Simulation summary

- stack of pseudomorphic Ge on Si(001), IF1: TASK (remark: not checked against measurements) conduction band offset (CBM of Si less that of Ge) -0.49 eV
- an isolated pair of neutral Sr and Rh atoms, lowest electronic state found, head-on collision, by centre-of-mass energy: scalar-relativistic r2SCAN (remark: not checked against measurements) minimum internuclear distance at a collision energy of 1 eV 1.759 Å, minimum internuclear distance at a collision energy of 3 eV 1.688 Å, minimum internuclear distance at a collision energy of 10 eV 1.548 Å, minimum internuclear distance at a collision energy of 30 eV 1.363 Å, minimum internuclear distance at a collision energy of 100 eV 1.125 Å, minimum internuclear distance at a collision energy of 300 eV 0.906 Å
- fluorosilicate glass (SiOF) with 7% F: r2SCAN on r2SCAN+rVV10 cells (remark: the glass is a bond-switching model) static dielectric constant 3.58, electronic dielectric constant 2.07
- hexagonal La₂O₃, O vacancy, O site with 4 La ligands, mean bond length 2.39 Å, net spin moment 1 μB when the charge is -1 and 2 μB when it is -2, metastable geometry at charge -1: hybrid DFT (HSE06) (remark: one charge is never the lowest (negative U); the spin is unsure; such values missed their lab check) ΔE_rel at q = -1, initial geometry q = -2 0.77 eV, S (q = -1, from the q = -2 geometry) 24, ħΩ (charge -1, -1/-2 configuration coordinate) 24 meV, ΔE_rel at q = -2, initial geometry q = -1 0.73 eV, S (q = -2, from the q = -1 geometry) 24, ħΩ (charge -2, -1/-2 configuration coordinate) 22 meV
- the gas-phase reaction Ru(MeCp)2 → Ru(cyclo[C(CH2)CHCHCHCH])(MeCp) + H: rev-vdW-DF2//PBE0-D3(BJ) (remark: not checked against measurements) ΔH_rxn at 298 K 371.9 kJ/mol
- gas-phase reaction Pt(C5Me5)Me3 → PtMe3 + C5Me5: ωB97M-V//PBE0-D3(BJ) (remark: not checked against measurements) bond dissociation energy at 298 K (as an enthalpy) 314.5 kJ/mol, G(products) − G(reactants) at 298 K and 1 bar 247 kJ/mol, G(products) − G(reactants) at 500 K and 1 bar 200 kJ/mol, G(products) − G(reactants) at 700 K and 1 bar 155 kJ/mol
- additional Cl atom in a-TaN, avg. across cells: DFT (r2SCAN) (remark: not checked against measurements; an unconverged hop may be higher; the glass itself settled at a saddle, which makes this unsure; leaves out a cell with no converged saddle; a learned potential made the glass) zero-point correction to the activation energy of permeation (from Cl2 gas) 0.03 eV
- Y-doped tetragonal (P42/nmc) Hf₀.₅Zr₀.₅O₂ with Y on 12.5% of cation sites and compensating vacancies on 3.12% of O sites, epitaxial constraint: polar phase (001), biaxial strain 0%, orientation of lowest energy for this phase, 1 SQS, Hf₁₄Zr₁₄Y₄O₆₂: DFT (LDA) (remark: not checked against measurements; the tetragonal cell is distorted, and is tetragonal only on average) shortest lattice parameter of the pseudocubic cell 5.036 Å, pseudocubic lattice parameter bpc, with apc ≤ bpc ≤ cpc 5.059 Å, longest pseudocubic lattice parameter 5.195 Å
- C₂H₂* → CHC* + H* on Pt(111): rev-vdW-DF2 (remark: not checked against measurements) ΔrE for separately adsorbed species 0.66 eV
- amorphous In-Ga-Zn oxide (In:Ga:Zn = 5:1:3), O atom (neighbours Ga at 1.90 Å (which has 4 O), Zn at 1.99 Å (4 O), Zn at 2.14 Å (3 O), In at 2.19 Å (5 O); 3.0 Å from the defect) at an O vacancy (charge +1; the missing O was bonded to 2 In and 2 Zn; nearest metals Zn at 2.0 Å, Zn at 2.0 Å, In at 2.5 Å, In at 2.7 Å and Zn at 2.8 Å): HSE06 on r2SCAN geometries (remark: a learned potential made the glass; it may ionize in a larger cell; this form is never the stable one in HSE06) spin-up minus spin-down s-electron count in the atomic PAW sphere 0.009 electrons, p-electron spin moment of the atom within its PAW sphere 0.034 electrons
- BMe3 adsorbed on Si(100)-(2×1), with one Cl on each dimer atom, molecular adsorption, coverage 0.85 nm⁻²: r2SCAN+rVV10 minimum non-bonding separation of adsorbate B from surface Cl 3.37 Å
- amorphous SiO2 on amorphous InGaZnO4, O atom (bonded to 1 Si at 1.65 Å and 2 In at 2.17 to 2.18 Å; 3.1 Å from the defect's centre; 0.1 Å into the amorphous InGaZnO4 from the interface) at an O vacancy with added N (charge +4; spin moment 1 μB; 0.4 Å into the amorphous SiO2 from the interface) in a stack: HSE06 ΔSCF (remark: atoms' shifts narrowly missed their lab check; one small model of the interface; the mean of any spin-split line; includes a wider rearrangement of the stack; atoms move off their sites; the passivant doesn't stay bonded at the defect) core-level shift (CLS) of O 1s from its mean binding energy inside the pristine (defect-free) amorphous InGaZnO₄ 2.13 eV
- amorphous Ga-Zn oxide (Ga:Zn = 1:5), Zn atom (bonded to 4 O; to 3 O without the defect; 3.09 Å from the defect) at interstitial H (charge -1; as a hydroxyl; nearest metals Zn at 2.5 Å, Zn at 2.5 Å, Zn at 2.6 Å, Zn at 2.6 Å and Zn at 3.1 Å): DFT (r2SCAN) (remark: such values missed their lab check; a learned potential made the glass; metals trap two of the electrons, and in HSE06 such forms are almost never as stable as charge +1; includes a lasting rearrangement of the glass) ⁶⁷Zn quadrupolar coupling constant C_Q -18.9 MHz, EFG asymmetry parameter η 0.69
- OH-terminated amorphous SiO₂ (4.1 OH nm⁻²), etch step (*O)2SiCl2 + HF(g) → (*O)SiCl2F + *OH (HF breaking the Si-O back bond; once the site has reacted with 1 HCl), attack on the 1.61 Å bond of the Si with pre-reaction bonds to O (1.60, 1.61 Å) and Cl (2.02, 2.04 Å), in a cell of 1.45 nm²: r2SCAN+rVV10 (remark: not checked against measurements; one patch of a glass that a learned potential made; one site of one small amorphous model; the surface is metastable, as it has a lower form) adsorption energy ΔE_ads of the unreacted species (more negative = more strongly bound) -0.70 eV, ΔE_rxn from isolated reactants to product -0.75 eV
- gas-phase reaction SiI3 → SiI2 + I: a collision-limit estimate on CCSD(T)//PBE0-D3(BJ) (remark: not checked against measurements) common logarithm of an upper bound on the high-pressure-limit rate constant in s⁻¹ at 200 °C 0.4, common logarithm of an upper bound on the high-pressure-limit rate constant in s⁻¹ at 300 °C 3.2, common logarithm of an upper bound on the high-pressure-limit rate constant in s⁻¹ at 400 °C 5.2
- low-density a-InGaZnO₄ model with ρ = 5.24 g·cm⁻³, O atom (neighbours Ga at 2.02 Å (which has 5 O), Ga at 2.08 Å (4 O), In at 2.14 Å (4 O), In at 2.24 Å (5 O)), pristine structure from quench run 3, 1 eV line broadening, absolute energy scale set by the measured peak of ZnO: r2SCAN with half a core hole (remark: such values missed their lab check; a learned potential made the glass) O K-edge absorption onset at a cross section of 0.25 Mb 531.30 eV, center of gravity of the O K-edge absorption from 528 to 548 eV 538.54 eV, O K-edge NEXAFS peak position (1st of 5) 532.8 eV, O K-edge XAS peak position (peak 2 of 5) 536.0 eV, oxygen K-edge NEXAFS peak position (3rd peak out of 5) 538.1 eV, O K-edge XAS peak position (4th of 5 peaks) 540.9 eV
- the reaction BH3* + Cl* → BH2* + HCl* on Ir(111): rev-vdW-DF2 (remark: not checked against measurements) ΔrE for separately adsorbed species 1.18 eV
- CuAu-ordered Ga₀.₅Al₀.₅As [P4̄m2], P on the Ga site, chemically ordered alloy: r2SCAN with HSE06 band edges ε(2+/+) − Ev 0.67 eV, Ec − ε(2+/+) 1.18 eV, ε(+/0) − Ev 1.11 eV, Ec − ε(+/0) 0.73 eV, ε(0/−) − Ev 1.62 eV, Ec − ε(0/−) 0.22 eV
- amorphous indium-gallium oxide (1:1 In:Ga), O atom (bonded to 1 In and 2 Ga; 3.26 Å from the defect) at an O vacancy holding one H (charge +1; as H on metal; the missing O was bonded to 3 In and 1 Ga; nearest metals Ga at 1.8 Å, In at 2.3 Å, In at 2.4 Å, Ga at 3.2 Å and In at 3.3 Å): DFT (r2SCAN) (remark: such values missed their lab check; a learned potential made the glass) NQCC C_Q for ¹⁷O 4.65 MHz, EFG asymmetry parameter η 0.67
- single Ag atom on free-standing ML 1H-WSe₂ with one empty Se column: HSE06+rVV10 on r2SCAN+rVV10 geometries (remark: not checked against measurements) permeation barrier across the sheet, referenced to the landing site 3.15 eV
- amorphous oxide with a metal composition of In:Ga:Zn = 1:3:6, 84 O atoms, sample 1, generated by quenching, no defect introduced: DFT (r2SCAN) (remark: not checked against measurements; a learned potential made the glass) average initial-state O 1s binding energy shift of the 10 atoms bonded to 2 Ga and 1 Zn, relative to the average over all O atoms 0.04 eV, average initial-state O 1s binding energy shift of the 6 atoms bonded to 2 Ga and 2 Zn, relative to the average over all O atoms 0.54 eV, average initial-state O 1s binding energy shift of the 9 atoms bonded to 1 Ga and 2 Zn, relative to the average over all O atoms -0.26 eV, average initial-state O 1s binding energy shift of the 17 atoms bonded to 1 Ga and 3 Zn, relative to the average over all O atoms 0.09 eV, mean deviation of the initial-state 1s binding energy from the all-oxygen average for the 3 oxygen atoms bonded to 2 In, 1 Ga and 1 Zn 0.25 eV, mean deviation of the initial-state 1s binding energy from the all-oxygen average for the 8 oxygen atoms bonded to 1 In, 1 Ga and 1 Zn -0.26 eV
- amorphous oxide with a metal composition of In:Ga:Zn = 3:1:2, O atom (bonded to 3 In and 1 Zn at 2.13 to 2.20 Å), sample 7, generated by quenching, no defect introduced: DFT (r2SCAN) (remark: such values missed their lab check; a learned potential made the glass; the sign means little, as η is near 1) NQCC C_Q for ¹⁷O 1.24 MHz, EFG asymmetry parameter η 0.94
- isolated neutral Li–S diatomic system, lowest-energy state found, with respect to the isolated atoms: scalar-relativistic PBE0 (remark: not checked against measurements) interaction energy at a separation of 0.25 Å 805.4 eV, interaction energy at a separation of 0.3 Å 568.6 eV, interaction energy at a separation of 0.35 Å 408.6 eV, interaction energy at a separation of 0.4 Å 296.7 eV, interaction energy at a separation of 0.45 Å 217.5 eV, interaction energy at a separation of 0.5 Å 161.3 eV
- β-Si₃N₄(0001) (NH₂: 6.0 nm⁻², NH: 6.0 nm⁻²), band of the C-H stretch of CH3 bonded to O (mixed with the antisymmetric C-H stretch of CH3 bonded to O; one mode per cell) at the reacting site after the step N-H* + Hf(OMe)4 → N-Hf(OMe)3* + MeOH, in-plane cell area of 1.5 nm²: DFT (PBEsol) (remark: not checked against measurements; the product may have lower forms; rough, from few k-points) infrared band strength per cell, summed over the two in-plane axes 55 km/mol
- gaseous GeO(OH)2, name: dihydroxooxogermanium: ωB97X-D3(BJ) Ge Hirshfeld charge 0.68 e, Hirshfeld charge on the terminal O atom bonded to the central Ge -0.47 e, q_Hirshfeld per OH ligand -0.11 e
- dissociation of rearranged OCH₂CF₃⁺ into CF₃CHO⁺ and H in the gas phase, parent molecule: 2,2,2-trifluoroethoxyl radical: ωB97M-V//ωB97X-D3(BJ) (remark: not checked against measurements) ΔE of dissociation at 0 K 4.28 eV
- Mo impurity at the (112̄1) symmetric tilt boundary with [11̄00] tilt axis in hexagonal close-packed Ru, Ru-site substitution, d = 1.9 Å from the GB plane, GB area per solute 0.84 nm²: DFT (r2SCAN) (remark: this method missed its lab check) energy change on moving the solute from a substitutional site in bulk Ru to the segregation site -0.12 eV
- amorphous In-Ga-Zn oxide (In:Ga:Zn = 2:1:1), O atom (bonded to 2 In, 1 Ga and 1 Zn at 1.99 to 2.29 Å), defect-free, quenched sample 2: DFT (r2SCAN) (remark: such values missed their lab check; a learned potential made the glass) NQCC C_Q for ¹⁷O 2.58 MHz, EFG asymmetry parameter η 0.37
- CH₃N(CH)CH₃* → CH₃N(C)CH₃* + H* on Rh(111): rev-vdW-DF2 (remark: not checked against measurements) ΔrE for separately adsorbed species -0.56 eV
- wz-AlN:Zn,Si with 4.17% Zn and 4.17% Si as percentages of all cation sites, stress-free, Al₄₄Zn₂Si₂N₄₈ SQS supercell, one configuration: r2SCAN+rVV10 (remark: not checked against measurements) cell length a 3.101 Å, unit-cell parameter c 4.980 Å
- gas-phase reaction Li(allyl) → Li + allyl: ωB97M-V//ωB97X-D3(BJ) (remark: not checked against measurements) bond dissociation energy at 0 K 2.22 eV
- CH₃CCH adsorbed on (101̄1)-oriented ε-TaN terminated by nitrogen atoms: optB88-vdW//rev-vdW-DF2 (remark: the same calculation in rev-vdW-DF2 missed its lab check on binding energies) ΔG of adsorption at 200 °C and a pressure of 10 Pa, harmonic adsorbate model -2.16 eV, ΔG of adsorption at 300 °C and a pressure of 10 Pa, harmonic adsorbate model -1.89 eV, ΔG of adsorption at 400 °C and a pressure of 10 Pa, harmonic adsorbate model -1.61 eV